Calculated properties

## K4GaAl2Si3O12Br(1 1 1) (space group Cc)
r²SCAN results
surface energy per unit area: 0.91 J/m²